First-principles data

InGa$_{2}$AlO$_{6}$ [R3] / r2SCAN (remark: doubtful: it includes the strain energy of another functional's geometry) / enthalpy of formation -2.3 eV/atom
Ca$_{2}$InTaO$_{6}$ [P4/mmm] / PBE / enthalpy of formation -2.5 eV/atom
Sr$_{2}$CaTeO$_{6}$ [C2/m] / PBEsol / enthalpy of formation -2.5 eV/atom
Pb$_{2}$ZrSnO$_{6}$ [Fm-3m] / PBE (remark: doubtful: it includes the strain energy of another functional's geometry) / enthalpy of formation -1.8 eV/atom
SnMgS$_{2}$ [P4/mmm] / LDA / enthalpy of formation -1.1 eV/atom
Rb$_{3}$Ni$_{2}$F$_{7}$ [I4/mmm] / PBE+U / enthalpy of formation -2.7 eV/atom
Cd$_{2}$ZnO$_{3}$ [Imm2] / revPBE+D3(BJ) (remark: doubtful: it includes the strain energy of another functional's geometry) / enthalpy of formation -1.0 eV/atom
Al$_{2}$TaNbO$_{8}$ [Pnc2] / LDA (remark: doubtful: it includes the strain energy of another functional's geometry) / enthalpy of formation -3.3 eV/atom